Simulation summary

| Crystal | Space group | System | Functional | Remark | Result | measured |
|---|---|---|---|---|---|---|
| Mn3Sn | - | (0001) film, about 8 Å thick, with Fe for the outermost Mn | GGA-PBEsol | - | electron work function 4.7 eV | - |
| trigonal In3GaSe4 | P3m1, #156 | - | PBE+D3(BJ) | - | calculated widest DOS gap near the Fermi level EF 0.365 eV; calculated ε(lowest unoccupied) − ε(highest occupied) 0.365 eV | - |
| rhombohedral Cd2SSe | R-3m, #166 | (11-20) facet, slab thickness = 7.8 Å | GGA-PBEsol | - | E_surf 0.6 J/m² | - |
| Pd2GeSi | Pmc21 | - | optB86b-vdW | - | calculated bandgap 0.0 eV | - |
| monoclinic TiSnSSe3 | Cm, #8 | - | LDA | - | enthalpy of formation -0.8 eV atom⁻¹ | - |
| BeZn3O4 | I-42m | neutral Be vacancy, 32-atom cell | GGA-PBEsol | - | mean radial displacement of the defect's first coordination shell (positive outward) 0.234 Å; largest host-atom relaxation distance 0.235 Å | - |
| orthorhombic Na6Cl5I | Cmmm, #65 | neutral Na vacancy (VNa) (site 1 of 4), simulation box of 24 atoms | GGA-PBEsol | - | net spin magnetization integrated over the cell 1 μB; largest local magnetic moment (spin contribution) 0.164 μB | - |
| β-brass (CuZn) | - | - | PET-OMAD-S (machine-learned potential) | - | enthalpy of formation -0.1 eV atom⁻¹ | formation enthalpy = -24.1 kJ/mol, or -0.125 eV/atom (ordered) |
| SiGe5N8 | Pm | Sb substituting for Ge (site 2 of 5), 20% Sb | LDA | doubtful: the moment doesn't fit the electron count, so bands are partly filled on this k-mesh | net spin magnetization integrated over the cell 0.817 μB; largest local magnetic moment (spin contribution) 0.137 μB | - |
| monoclinic NbReSi4 | C2/m, #12 | neutral Nb vacancy (VNb), simulation box of 36 atoms | GGA-PBE | - | average DOS within approximately ±0.4 eV of the Fermi level 0.218 states/eV per atom | - |
| InGaNAs | R3m | - | PET-OMat-S (machine-learned potential) | - | K0 80 GPa | - |
| cubic CaZnCr4S8 | F-43m, #216 | - | GGA-PBE | - | enthalpy of formation -0.9 eV atom⁻¹ | - |